First-principles data

DFT (PBEsol) gives tetragonal Ru-Pt-Ni-Al compound RuPt2Ni2Al5(110) (space group P4mm) (film 6.4 angstroms in thickness) a WF of 4.8 eV.
HSE06 hybrid DFT gives monoclinic Hf-Nb-Sn compound HfNb2Sn(100) (space group P2_1/m) (film 12.7 angstroms in thickness) a WF of 3.8 eV.
WC gives a (001) film of ScZnIn2 (about 7 Å thick ({0001} on the underlying hexagonal axes)) a WF of 4.0 eV.
r²SCAN+SOC gives the (10-10) surface of Rh3Sn (space group P63/mmc) (4.8 Å film) a WF of 4.7 eV.
DFT-LDA predicts that the point defect As_S in a sheet of Hf1 S3 Se3 Zr2 (substitution level 1/12) (remark: doubtful) has a WF of 6.2 eV.
GAM gives a (010) film of As1 Ni3 S1 (~13 Å thick, indexed on the ordered crystal's axes, outermost S replaced by O) a WF of 4.8 eV.
DFT (PBEsol) predicts that a (100) film of Ba2PtPd (about 11 Å thick (on the ordered crystal's own axes), with Au for the outermost Pd) has a WF of 2.6 eV.
HSE06 hybrid DFT gives a (100) film of Sr-Pt-Au-Sn compound SrPtAuSn2 (~9 Å thick, indexed on the ordered crystal's axes, outermost Sn replaced by Ge) a WF of 4.0 eV.
DFT-LDA gives the (100) surface of YNi2B2C (space group I4/mmm) (7.0 Å film) a WF of 4.4 eV.
optB88-vdW predicts that rhombohedral Ir-Co compound Ir2Co5(11-20) (space group R-3m) (film 3.9 angstroms in thickness) has a WF of 4.4 eV.
DFT (PBEsol) predicts that trigonal Nb-W-Mo compound Nb4W2Mo3(11-20) (space group P-3m1) (film 9.0 angstroms in thickness) has a WF of 4.6 eV.
HSE06 hybrid DFT gives trigonal strontium magnesium iridium oxide SrMgIrO6(11-20) (space group P312) (film 5.2 angstroms in thickness) a WF of 6.5 eV.
HSE06 hybrid DFT predicts that the (110) surface of NbCuAl (space group I4mm) (16.2 Å film) has a WF of 4.2 eV.
DFT (PBEsol) predicts that tetragonal Ca-Ni-Ga compound CaNi2Ga2(100) (space group P4/nmm) (film 4.1 angstroms in thickness) (remark: doubtful) has a WF of 2.9 eV.
HSE06 hybrid DFT gives orthorhombic Co-Cu-Al compound Co3Cu2Al8(110) (space group Cmmm) (film 13.1 angstroms in thickness) a WF of 4.2 eV.
WC predicts that tetragonal Hf-Zn compound Hf3Zn2(101) (space group P4/mmm) (film 6.3 angstroms in thickness) has a WF of 3.6 eV.
DFT (PBEsol) predicts that Sb substituting for Se (site 1 of 2) in a sheet of Zr3S2Se4 (1 in 12) (remark: doubtful) has a WF of 5.5 eV.
r2SCAN meta-GGA gives trirutile WV2O6(001) (film 8.6 angstroms in thickness) a WF of 3.9 eV.
TASK predicts that cubic Li-Ta-Co-Al compound LiTaCoAl(110) (space group F-43m) (film 16.6 angstroms in thickness) has a WF of 3.1 eV.
DFT (PBEsol) predicts that cubic V-Ru-Zn compound VRu2Zn(110) (space group Fm-3m) (film 4.2 angstroms in thickness) has a WF of 4.8 eV.
r2SCAN meta-GGA predicts that tetragonal W-Ni-Zn compound WNi3Zn2(110) (space group P4/mmm) (film 3.8 angstroms in thickness) has a WF of 4.4 eV.
HSE06 hybrid DFT predicts that tetragonal Ta-Zn compound Ta8Zn(100) (space group I4/mmm) (film 9.6 angstroms in thickness) has a WF of 3.8 eV.
DFT (PBEsol) predicts that rhombohedral lanthanum phosphide La3P2(11-20) (space group R-3m) (film 6.2 angstroms in thickness) has a WF of 2.9 eV.
optB88-vdW predicts that the (11-20) surface of Pd2Te3 (space group R-3m) (6.0 Å film) has a WF of 4.8 eV.